Simulation summary

r²SCAN+rVV10 gives a free-standing (100) film of 8 cation layers cut from tetragonal (P42/nmc) HfO2 (indexed on a 3.6 × 3.6 × 5.2 Å cell, with 3 HCl taken up on each face per 37 Å² cell) (remark: not checked against measurements) an avg. bond length (cation layer no. 1 from the surface, top/bottom avg.) of 2.195 Å, an avg. bond length (cation layer no. 2 from the surface, top/bottom avg.) of 2.168 Å, an avg. bond length (cation layer no. 3 from the surface, top/bottom avg.) of 2.151 Å and an avg. bond length (cation layer no. 4 from the surface, top/bottom avg.) of 2.146 Å.